First-principles data

Calculations on the first transition state for cleavage of the Ge–Si bond in the SiGe cluster model Ge(OH)F2-SiH3 by OH⁻ in aqueous solution (3 further explicit waters, etchant at 1 mol/L, associative path; at this point: Ge-O forms and H transfer) with B3LYP-D4/C-PCM yield a distance between the central Ge and the leaving Si of 2.384 angstrom, a magnitude of the imaginary vibrational frequency of 79 1/cm, a germanium–oxygen separation along the forming bond of 2.402 angstrom and an entering group–reaction centre–leaving group angle of 79 deg.

With B3LYP-D4/C-PCM, we obtain for the earliest transition state on the aqueous H2O2 oxidation path of the Ge-Si bond of the SiGe cluster GeH2(SiH3)-SiH3 (2 further explicit waters, etchant at 1 mol/L, multistep oxidation; at this point: Si-O forms and 2 H transfers) a distance between the central Ge and the leaving Si of 2.417 angstrom and a magnitude of the imaginary vibrational frequency of 138 1/cm.

With B3LYP-D4/C-PCM, we obtain for the third transition state (TS3) in the aqueous cleavage of the Ge-Si bond of GeH2(SiH3)-SiH3, a cluster model of SiGe, by F⁻ (6 further explicit waters, etchant at 1 mol/L, direct path with no adduct; at this point: H transfer) a distance between the central Ge and the leaving Si of 4.150 angstrom and a magnitude of the imaginary vibrational frequency of 988 1/cm.